DFT results

compound, case, method, remark, "mean Si 2p BE shift vs. defect-free bulk in the initial-state approximation (3 atoms 2.2 Å from the defect centre, lower-valued of 2 groups at this distance) [eV]", initial-state Si 2p core-level binding energy shift relative to the pristine crystal for an atom 2.2 Å from the defect center (higher value of 2 inequivalent site types at that distance) [eV], "defect-induced change in the 2p binding energy of one silicon atom 3.1 Å from the center of the defect (initial-state model, relative to the perfect crystal) [eV]", "initial-state EB(defective) − EB(pristine) for Si 2p, averaged over 2 atoms 4.8 Å from the defect center [eV]"
4H-SiC, "point defect Al_C, 4H, q = -1, C site (4 × Si at 1.89 Å)", r2SCAN, "such values missed their lab check; metastable, as the same atoms form a lower defect; the frozen core may make Si's shifts 10 to 20% too large", -1.49, -1.38, -0.19, -0.43